Computed values

We ran DFT (PBE) on fcc Co and found that its net moment is 1.66 μB per atom. Measurements on it find a saturation moment per atom of 1.74 μB (fcc, saturation magnetization).
When a two-dimensional crystal of H2FeO2 (space group No. 164) (3L) is calculated with HSE06 hybrid DFT, the net moment is 0.80 μB per atom.
We ran r2SCAN meta-GGA on the (0 1 0) face of NiPtCo2Fe2 (space group No. 38) (film thickness 5.5 Å) and found that its net moment is 1.85 μB per atom.
When the (11-20) face of MnTe (space group No. 194) (film thickness 8.4 Å) is calculated with DFT (PBE) (remark: not the ground state), the net moment is 2.10 μB per atom.
When the (11-20) face of MnFeSSe (space group No. 160) (film thickness 7.0 Å) is calculated with DFT-LDA (remark: doubtful), the net moment is 0.93 μB per atom.
When Fe2RuIrCe4Si4 (space group No. 121) is calculated with r2SCAN meta-GGA (remark: doubtful), the net moment is 0.21 μB per atom.
We ran PBE+rVV10L on the (1 1 0) face of B2 AlFe (film thickness 10.2 Å) and found that its net moment is 0.64 μB per atom.
When FeNi (space group No. 123) is calculated with DFT (PBEsol), the net moment is 1.56 μB per atom. Experimentally, Fe0.5Ni0.5 (alloy, Fm-3m) has a saturation moment per atom of 1.56 μB (single crystal, 300 K, disordered, volume magnetization).
We ran DFT (PBE) on AlCuCo (space group No. 216) and found that its net moment is 0.21 μB per atom.
When a two-dimensional crystal of Ni3FeS4 is calculated with DFT-LDA, the net moment is 0.11 μB per atom.
When the (1 0 0) face of SnMnGe (space group No. 129) (film thickness 10.8 Å) is calculated with DFT (PBE) (remark: not the ground state), the net moment is 0.93 μB per atom.
We ran DFT (PBEsol) on HfNbTiGeO8 (space group P222) and found that its net moment is 0.08 μB per atom.